Computed values

Q: What does LAK on r2SCAN geometries give for an In atom (bonded to 6 O at 2.16 to 2.24 Å) in amorphous In-Ga-Zn oxide (In:Ga:Zn = 4:2:3) (defect-free, quenched sample 3) (remark: such values missed their lab check, which had only other elements; a learned potential made the glass)?
A: The quadrupole coupling C_Q of ¹¹⁵In is -110 MHz.

Q: What does HSE06 on r2SCAN geometries give for an In atom (bonded to 6 O; 3.46 Å from the defect) at interstitial H (charge -1; as H on metal; nearest metals In at 1.7 Å, In at 2.2 Å, Zn at 2.3 Å, Zn at 3.4 Å and In at 3.5 Å) in amorphous In-Ga-Zn oxide (In:Ga:Zn = 10:1:1) (remark: such values missed their lab check, which had only other elements; a learned potential made the glass; usually not the lowest form at this charge; includes a lasting rearrangement of the glass)?
A: The quadrupole coupling C_Q of ¹¹⁵In is 193 MHz.

Task: estimate the HSE06 on r2SCAN geometries result for an In atom (with a share of the trapped electrons; neighbours O at 2.13, 2.18, 2.18 and 2.45 Å; nearest metal In at 2.80 Å; 5.24 Å from the defect) at interstitial H (charge -1; as a hydroxyl; nearest metals In at 2.6 Å, In at 2.6 Å, Zn at 2.7 Å, In at 2.7 Å and Zn at 2.7 Å) in amorphous In-Zn oxide (In:Zn = 1:1) (remark: such values missed their lab check, which had only other elements; a learned potential made the glass; the structure isn't a minimum in HSE06; it may ionize in a larger cell; metals trap two of the electrons, and in HSE06 such forms are almost never as stable as charge +1; includes a lasting rearrangement of the glass).
Answer: quadrupole coupling C_Q of ¹¹⁵In -261 MHz and field-gradient asymmetry η 0.35

Task: estimate the HSE06 on r2SCAN geometries result for an In atom (bonded to 5 O; to 6 O without the defect; 2.79 Å from the defect) at an O vacancy holding one H (charge +1; as H on metal; the missing O was bonded to 2 In, 1 Ga and 1 Zn; nearest metals In at 2.0 Å, Zn at 2.2 Å, In at 2.8 Å, Ga at 3.3 Å and Ga at 3.5 Å) in amorphous phase of InGaZnO$_{4}$ (270 K/ps quench) (remark: such values missed their lab check, which had only other elements; a learned potential made the glass; includes a lasting rearrangement of the glass).
Answer: quadrupole coupling C_Q of ¹¹⁵In -129 MHz